Calculated properties

the Ti-V-Mo compound TiV2Mo (Fm-3m) (lattice fixed to that of TiNb2Mo) was studied in LDA+SOC, where its net spin moment equals 0.00 μB per atom.
Within HISS, lithium cobalt oxide (Li3CoO4) (Cmmm) (remark: not the ground state) is found to have a net spin moment of 0.25 μB per atom.
Ni3 O5 Se1 (R3) was studied in HSE (remark: doubtful: the run may have ended in a false, metastable or unconverged electronic or spin state), where its net spin moment equals 0.22 μB per atom.
praseodymium nickel silicide (PrNiSi) (P4/nmm) was studied in EV93, where its net spin moment equals 0.86 μB per atom.